First-principles data

ordered Mg0.6Hg0.4S0.6Te0.4 in #119; PET-MAD-S 1.6 (machine-learned potential); bulk modulus: 48 GPa
TlOBr in #59, lattice parameters set to TlOCl values; rev-vdW-DF2; bulk modulus: 55 GPa
FePdNi2N in #123; MACE-MPA-0 (machine-learned potential); bulk modulus: 178 GPa
Gd2Zn2Cu in #12; PET-OMat-S (machine-learned potential); bulk modulus: 59 GPa
HfCr3Al2C2 in #156; GGA-PBEsol; bulk modulus: 179 GPa
CaCuP in #38; PET-OMat-S (machine-learned potential); bulk modulus: 73 GPa
Gd3NiAl3Ge2 in #189; MACE-MPA-0 (machine-learned potential); bulk modulus: 80 GPa
Co4LiIn3 in #123; PET-OMat-S (machine-learned potential); bulk modulus: 106 GPa
HfPt3 in #221, lattice parameters set to CrPt3 values; GGA-PBEsol; bulk modulus: 402 GPa
ordered Mg1.5Hg0.5Au in #123; GGA-PBEsol; bulk modulus: 76 GPa
PdAuAgSn2 in P3m1; PET-OMat-S (machine-learned potential); bulk modulus: 80 GPa
ordered CaIn0.8Al0.2 in #123, lattice parameters set to Ca5Mg4Al values; PET-OMAD-S (machine-learned potential); bulk modulus: 26 GPa